Simulation summary

Within rVV10, Ag2TcI6 (space group R-3, rhombohedral) is found to have a lowest optical phonon at the zone centre (negative if imaginary) of 29.94 cm⁻¹.
Within DFT (r2SCAN), V_O⁰ in Y4Ga2O (space group I4/mmm, tetragonal) (35-site supercell) is found to have a mean outward shift of the defect site's first shell of neighbours of -0.043 Å and a largest shift of a host atom of 0.127 Å.
A (11-20)-oriented surface of Zr4InC2S (space group P-6m2, hexagonal) (6.7 Å thick film) was studied in WC, where its density of states within about 0.2 eV of the Fermi level equals 0.588 states/eV per atom.
Within r²SCAN+rVV10, GeBiSbSe4 (space group Pm, monoclinic) is found to have a hole mass (harmonic mean over directions) of 0.286 m_e and an energy of mixing from GeBi2Se4 and GeSb2Se4 in the R3m structure of 0.681 meV/atom.
Within r²SCAN+rVV10, V_O⁰ (6-fold site) in Ba3SrFe2O9 (space group P-3m1, trigonal) (45-atom cell, μ_i = μ_i(pure element)) (remark: not the ground state) is found to have a defect formation energy of 1.33 eV.
Within hybrid DFT (HSE06), CoNiPt2 (space group P-1, triclinic) is found to have a computed band gap of 0.00 eV.
The (110) surface of V2NiCu (space group P4/mmm) (5.3 Å film) was studied in hybrid DFT (HSE06), where its computed band gap equals 0.00 eV.
N_i⁰ in SrPtGa (space group P-6m2, hexagonal) (24-site supercell) was studied in hybrid DFT (HSE06), where its density of states within about 0.4 eV of the Fermi level equals 0.383 states/eV per atom.